Formula & Theory & Remark & Result \\
\hline
(31-43) twin in WC-type TaN & DFT-r2SCAN & a lower structure may exist & radius of the largest empty sphere, measured to the nearest atom center 2.43 Å \\
(102) twin boundary in monoclinic HfO2 & DFT-r2SCAN & - & radius of the largest empty sphere, measured to the nearest atom center 2.11 Å \\
Σ51 (551)[1-10] symmetric tilt grain boundary in diamond-cubic C & DFT-r2SCAN & - & radius of the largest empty sphere, measured to the nearest atom center 1.81 Å \\
asymmetric 26.5° grain boundary (7 -12 4)/(-13 -6 2) (Σ19) in CsCl-type NiAl & DFT-r2SCAN & - & largest void radius, taken to atomic centers with no atomic radius subtracted 2.19 Å \\
the asymmetric 45.0° tilt grain boundary about [110], (-2 2 7)/(-5 5 3) in bcc Mo & DFT-r2SCAN & - & largest void radius, taken to atomic centers with no atomic radius subtracted 2.16 Å \\
asymmetric 52.2° grain boundary (3 -4 0)/(2 -11 10) (Σ75) in CsCl-type OsAl & DFT-r2SCAN & - & largest void radius, taken to atomic centers with no atomic radius subtracted 2.24 Å \\
the Σ77 (8-23)[11-2] symmetric tilt grain boundary in fcc Ir & DFT-r2SCAN & - & radius of the largest empty sphere, measured to the nearest atom center 2.25 Å \\
Σ3 (111)[1-10] symmetric tilt grain boundary in CsCl-type IrAl & DFT-r2SCAN & - & radius of the largest empty sphere, measured to the nearest atom center 2.11 Å \\